First-principles data

With DFT (LDA), we obtain for CaRb2H2Cl2 in P4/mmm (remark: doubtful) a hole mass (harmonic mean over directions) of 1.863 m_e.

Calculations on HfSnS4 (hafnium tin sulfide) in Pc with SCAN yield a hole mass (harmonic mean over directions) of 0.597 m_e.